InAg4Ba2Si3 [P-4m2]
functional: HISS
mean atomic volume: 23.1 Å³ per atom

Co7Sn [Fm-3m], +2.4% uniaxial strain along [110]
functional: TM
near-Fermi-level density of states (DOS, window half-width ≈ 0.2 eV): 0.887 states/eV per atom
electron spin polarization in an energy window around EF: -61.48 %
largest single-site spin moment (m_max): 1.792 Bohr magnetons